First-principles data

Task: estimate the hybrid DFT (HSE06) result for the oxygen–hydrogen complex (O_N–H_i) in h-BN (#194) (at the measured lattice, charge +1, spin 1/2, about Cs symmetry, nucleus: B with 3 N at 1.44 to 1.46 Å, 2.35 Å from the atom with the most spin, mean of 2 alike).
Answer: e²qQ/h for ¹¹B 3.71 MHz, electric field gradient asymmetry parameter 0.16, spin density integrated over the atom's Voronoi cell 0.004 electrons, s-orbital spin population in the atom's PAW sphere -0.001 electrons and p-orbital spin population in the atom's PAW sphere 0.001 electrons